At the r2SCAN level, FeCuIr4Al8 [Pmmm] shows an average nearest-neighbor distance around Cu (CN = 8) of 2.549 Å.
According to r2SCAN, La2Cu3Pd3Ni4 [Cmmm] has an average nearest-neighbor distance around Cu (CN = 8) of 2.552 Å.